{"formula": "magnesium oxide", "case": "(V_Mg–Ga_Mg) defect complex, defect charge of -1", "xc": "DFT-r2SCAN", "remark": "such values missed their lab check, which had only other elements", "Mg 2p binding-energy shift from the defect-free crystal in the initial-state approximation (average of 4 atoms 3.8 Å from the defect center) [eV]": -0.53, "initial-state shift in Mg 2p core-electron binding energy (ΔCEBE) from its perfect-crystal value, for a single atom 4.3 Å from the defect center [eV]": -0.52, "Mg 2p binding-energy shift from the defect-free crystal in the initial-state approximation (average of 2 atoms 4.5 Å from the defect center) [eV]": -0.65, "Mg 2p binding-energy shift from the defect-free crystal in the initial-state approximation (average of 2 atoms 5.3 Å from the defect center) [eV]": -0.65}